{"formula": "amorphous SiO2 with 4.1 OH/nm²", "case": "reaction O-H* + SiH2I2 → O-SiHI2* + H2 at a full inhibitor layer of (dimethylamino)trimethylsilane (bound by SiMe3(NMe2) + H* → SiC3H9* + C2H7N; 2.8 per nm²), less one molecule per cell,, surface cell area 1.45 nm²", "xc": "rev-vdW-DF2//r2SCAN+rVV10", "remark": "not checked against measurements; a higher saddle may lie on the way; an unconfirmed saddle; one patch of a glass that a learned potential made; the slab has a lower form", "apparent activation energy relative to the separated reactants [eV]": 1.40, "barrier height measured from the adsorbed state [eV]": 1.88, "ΔE_TS = E_TS(with inhibitor) − E_TS(without inhibitor), best site on each surface [eV]": 0.70}
{"formula": "amorphous HfO2 with 6.7 OH/nm²", "case": "reaction O-H* + Hf(NMe2)4 → O-Hf(NMe2)3* + HNMe2 (Hf(NMe2)4 = tetrakis(dimethylamido)hafnium) at a full inhibitor layer of dichlorodimethylsilane (bound by SiMe2Cl2 + H* → SiC2H6Cl* + HCl; 3.3 per nm²), less one molecule per cell,, surface cell area 1.19 nm²", "xc": "r2SCAN+rVV10", "remark": "not checked against measurements; one patch of a glass that a learned potential made", "adsorbed-product state energy with respect to the isolated reactants [eV]": -1.25, "ΔE, separated reactants → separated products [eV]": -1.03}